Calculated properties

Q: What does HSE06 on r²SCAN geometries give for an In atom (bonded to 5 O at 2.05 to 2.27 Å) in low-density a-InGaZnO$_4$ model with ρ = 5.53 g·cm⁻³ (defect-free, melt-quenched sample 4) (remark: such values missed their lab check, which had only other elements; a learned potential made the glass; the sign means little, as η is near 1)?
A: The ¹¹⁵In C_Q is 251 MHz.